| Compound | Symmetry | Method | Remark | Top optical phonon [cm⁻¹] |
|---|---|---|---|---|
| Ag₂NbOsO₆ | R3̄, No. 148 | MACE-MPA-0 (machine-learned potential) | without LO-TO splitting | 786 |